Simulation summary

LiInS2 (space group R3m) / DFT (PBEsol) / density: 3.448 g/cc / mean nearest-neighbor separation: 2.400 Å / lattice parameter a: 3.971 Å / length of lattice vector c: 19.66 Å / average distance from the Li site to its 4 nearest neighbors: 2.405 Å; vs experiment: LiInS2 (Pna21): density = 3.52 g/cm³ (single crystal, as-grown, yellowish)
ordered AuInTe0.5Se1.5 (space group C2) / r2SCAN meta-GGA / density: 7.111 g/cc / mean nearest-neighbor separation: 2.536 Å / lattice parameter a: 13.06 Å / unit-cell edge length b: 6.251 Å / length of lattice vector c: 6.359 Å / conventional unit cell angle β: 117.3 deg